{"compound": "ordered SnS0.5Se0.5", "space_group": "No. 166", "method": "r2SCAN meta-GGA", "volume [Å³ per atom]": 25.7}